| crystal | system | functional | remark | intensity-weighted mean harmonic frequency [1/cm] |
|---|---|---|---|---|
| Q³ α-cristobalite SiO2(101) surface (4.9 SiOH nm⁻²) | band of the bend of CH bonded to two C and Ru (mixed with the C-C stretch of CH bonded to two C and Ru; the 3rd highest in wavenumber of 6 such; 2 modes per cell) at the reacting site before the step O-Ru(C5H5)(CO)2* + H2O → O-Ru(OH)(CO)2* + CpH (earlier: RuCpEt(CO)2 binds at O-H and loses Et as C2H6), A_cell = 1.6 nm² | r2SCAN+rVV10 | such values missed their lab check in r2SCAN+rVV10 | 1080 |